Simulation summary

At the r2SCAN+rVV10 level, tetragonal Cs2TeI4Br2 (I4/mmm, tetragonal) shows an energy separation between the two highest valence bands of 0.24 eV.
According to r2SCAN meta-GGA, tetragonal Ni12Ge3Sb (P4/mmm, tetragonal) has a Ni 3d contribution to N(EF) in states per eV per Ni atom of 0.37, a Ge 4s contribution to N(EF) in states per eV per Ge atom of 0.003, a Ge 4p contribution to N(EF) in states per eV per Ge atom of 0.12, a Sb 5s contribution to N(EF) in states per eV per Sb atom of 0.005 and a Sb 5p contribution to N(EF) in states per eV per Sb atom of 0.23.